Calculated properties

According to r²SCAN on r²SCAN+rVV10 geometries, a C atom (in C4H10Al; bonded to 2 H, C and Al; C-C 1.53 Å, C-Al 1.97 Å) of reacted AlEt3 (split into C4H10Al (on O) and C2H5 (on Ga)) on pristine am-InGaZnO4 surface (coverage 0.86 per nm²) (remark: one small patch, and a learned potential made the glass; other products may be lower) has an atoms-in-molecules (AIM) charge on C in the ground state of -0.68 e, an atoms-in-molecules (AIM) charge on C with the core vacancy present and its charge counted of -1.31 e and an extra electrons in the adsorbate's Bader volumes with the core hole relative to the ground state (overestimate of charge transfer) of 0.13.